DFT results

orthorhombic RhV [Pmma] by r2SCAN+SOC => density of electronic states g(E) within roughly 0.4 eV on either side of the Fermi level 1.077 states/eV per atom
tetragonal WMoSi4 [P4/nmm], (001)-plane biaxial strain: +2% by GGA-PBEsol => density of electronic states g(E) within roughly 0.4 eV on either side of the Fermi level 0.117 states/eV per atom, strain energy per atom 16.33 meV atom⁻¹, mean in-plane stress σ∥ (positive = tensile) 9.597 GPa
triclinic PtNi2IrSc2 [P1] by HSE06 hybrid DFT => density of electronic states g(E) within roughly 0.4 eV on either side of the Fermi level 0.610 states/eV per atom
trigonal Sn2CuNi8In [P3m1], in the PdNi8CuSn2 lattice by HSE06 hybrid DFT => density of electronic states g(E) within roughly 0.4 eV on either side of the Fermi level 0.431 states/eV per atom
tetragonal Ni6SnMn [P4/mmm] by AM05 => density of electronic states g(E) within roughly 0.4 eV on either side of the Fermi level 1.083 states/eV per atom, spin polarisation near the Fermi level 10.27 %, max. atomic spin moment ms 3.047 Bohr magnetons
Ca8Mg5Zn [Cmmm], at 2 GPa by r2SCAN meta-GGA => density of electronic states g(E) within roughly 0.4 eV on either side of the Fermi level 0.719 states/eV per atom
Zr3Ti5Si8 [Pm] by WC => density of electronic states g(E) within roughly 0.4 eV on either side of the Fermi level 0.382 states/eV per atom
hcp Sc [P63/mmc] by GGA-PBEsol => density of electronic states g(E) within roughly 0.4 eV on either side of the Fermi level 1.702 states/eV per atom
trigonal Al3Ni2Ru4Ti3 [P-3m1] by GGA-PBEsol (remark: doubtful: the average over energy may be far from the value at the Fermi level itself, and can even change the other way) => density of electronic states g(E) within roughly 0.4 eV on either side of the Fermi level 0.445 states/eV per atom
orthorhombic Al6RuRh5 [Cmmm] by vdW-DF3-opt1 => density of electronic states g(E) within roughly 0.4 eV on either side of the Fermi level 0.184 states/eV per atom
Chevrel-phase NpMo6Se8 [R-3] by GGA-PBEsol => density of electronic states g(E) within roughly 0.4 eV on either side of the Fermi level 0.642 states/eV per atom, spin polarisation near the Fermi level 58.79 %, max. atomic spin moment ms 3.697 Bohr magnetons
hexagonal Mn5Si3 [P63/mcm], (0001)-plane biaxial strain: +0.5% by GGA-PBEsol (remark: doubtful: the average over energy may be far from the value at the Fermi level itself, and can even change the other way) => density of electronic states g(E) within roughly 0.4 eV on either side of the Fermi level 1.185 states/eV per atom